Calculated properties

[HSE06] V_N near the interface of SiO2 and Si3N4, with SiO2 on top, at a depth of 3.1 Å in amorphous Si3N4 from interface 1, 3-fold coordinated by Si (remark: one site in one model; the glass itself may hold the carrier; this method missed its lab check): (+3/+1) charge transition level above the VBM of amorphous Si3N4 = 0.39 eV, conduction band minimum of amorphous Si3N4 minus the (+3/+1) charge transition level = 4.06 eV, (+3/+1) charge transition level above the VBM of amorphous SiO2 = 2.80 eV, conduction band minimum of amorphous SiO2 minus the (+3/+1) charge transition level = 4.67 eV